Calculated properties

According to DFT (PBEsol), CoGe (cobalt monogermanide) (space group P63/mmc, no. 194) has an energy of formation of -0.23 eV/atom.
At the PBE+U level, HgFeF5 (space group C2/c, no. 15) shows an energy of formation of -2.24 eV/atom.
At the rSCAN level, ZrHf3O8 (space group Pmm2) (remark: doubtful: it includes the strain energy of another functional's geometry) shows an energy of formation of -3.70 eV/atom.
At the DFT-LDA level, Pt7Rh (space group P4/mmm, no. 123) (remark: doubtful: it includes the strain energy of another functional's geometry) shows an energy of formation of 0.04 eV/atom.
According to PET-OMat-S (machine-learned potential), V3Ti2Ge3 (space group P63/mcm, no. 193) has an energy of formation of -0.40 eV/atom.
According to DFT (PBEsol), FeCoB2 (space group Amm2) (remark: doubtful: it includes the strain energy of another functional's geometry) has an energy of formation of -0.44 eV/atom.
At the r2SCAN meta-GGA level, Au2Cu2InBi (space group I4mm, no. 107) shows an energy of formation of -0.05 eV/atom.
According to PET-OMat-S (machine-learned potential), LaPt (space group Cmcm) has an energy of formation of -1.18 eV/atom. When it is measured, the formation enthalpy is -199 kJ/mol (298 K, high temperature calorimetry).
At the r2SCAN meta-GGA level, Ca6SnBiN2 (space group Fm-3m, no. 225) shows an energy of formation of -1.08 eV/atom.
At the DFT-LDA level, PbGeO2 (space group P4/nmm, no. 129) (remark: doubtful: it includes the strain energy of another functional's geometry) shows an energy of formation of -1.25 eV/atom.
At the SevenNet-0 (machine-learned potential) level, Tl2VCS (space group P-6m2, no. 187) shows an energy of formation of 0.33 eV/atom.
According to PET-OMAD-S+D3(BJ) (machine-learned potential), GaB4N3As2 (space group Cm) has an energy of formation of -0.20 eV/atom.
According to rSCAN, PtGe2 (platinum digermanide) (space group P6/mmm, no. 191) (remark: doubtful: it includes the strain energy of another functional's geometry) has an energy of formation of 0.39 eV/atom.
According to SevenNet-0 (machine-learned potential), AlLuO3 (space group P3m1) has an energy of formation of -3.15 eV/atom.
At the DFT-LDA level, cristobalite-type aluminium orthophosphate (space group I-4, no. 82) shows an energy of formation of -2.94 eV/atom. Measurements on AlPO4 (phase not stated) find a formation enthalpy of -1733.8 kJ/mol (single crystal, 298 K).
According to r2SCAN meta-GGA, Pb4S2SeTe (space group Pmm2, no. 25) (remark: doubtful: it includes the strain energy of another functional's geometry) has an energy of formation of -0.56 eV/atom.
According to PET-OMat-S (machine-learned potential), In4AlSb4As (space group Imm2, no. 44) has an energy of formation of -0.13 eV/atom.
According to DFT-LDA, AuCuBrI (space group P3m1, no. 156) (remark: doubtful: it includes the strain energy of another functional's geometry) has an energy of formation of -0.20 eV/atom.
According to PET-OMat-S (machine-learned potential), Hf3V2CN4 (space group R3m, no. 160) has an energy of formation of -1.32 eV/atom.
At the DFT (PBE) level, Mg6LuSc (space group P-6m2) (remark: doubtful: it includes the strain energy of another functional's geometry) shows an energy of formation of -0.03 eV/atom.
At the PET-OMAD-S (machine-learned potential) level, MoAg (space group Cmmm, no. 65) shows an energy of formation of 0.47 eV/atom.
According to DFT (PBEsol), NaLi2F3 (space group I4/mmm, no. 139) (remark: doubtful: it includes the strain energy of another functional's geometry) has an energy of formation of -2.81 eV/atom.
According to DFT (PBEsol), Fe9PtPd2 (space group Cmmm, no. 65) has an energy of formation of 0.05 eV/atom.
At the SevenNet-0 (machine-learned potential) level, Si2CGe (space group R3m, no. 160) shows an energy of formation of 0.24 eV/atom.
According to SevenNet-l3i5 (machine-learned potential), Ba2ZrPbO6 (space group P4/mmm, no. 123) has an energy of formation of -2.46 eV/atom.
According to DFT-LDA, cubic perovskite CaSnO3 (space group Pm-3m) has an energy of formation of -2.43 eV/atom.
At the DFT (PBEsol) level, WS3 (tungsten(VI) sulfide) (space group P6/mmm, no. 191) (remark: doubtful: it includes the strain energy of another functional's geometry) shows an energy of formation of -0.09 eV/atom.
According to MACE-MPA-0 (machine-learned potential), NbAg (space group P4/nmm, no. 129) has an energy of formation of 0.06 eV/atom.
At the DFT-LDA level, RuRhBr6 (space group P-31m, no. 162) (remark: doubtful: it includes the strain energy of another functional's geometry) shows an energy of formation of -0.69 eV/atom.
At the DFT (PBE) level, PtBi (platinum monobismuthide) (space group Pm-3m, no. 221) (remark: doubtful: it includes the strain energy of another functional's geometry) shows an energy of formation of -0.03 eV/atom.
According to RPBE, MnFeNi2 (space group Pmmm) (remark: doubtful: it includes the strain energy of another functional's geometry) has an energy of formation of -0.03 eV/atom.
According to DFT (PBE), Lu2ScAlO6 (space group P4/mmm, no. 123) (remark: doubtful: it includes the strain energy of another functional's geometry) has an energy of formation of -2.91 eV/atom.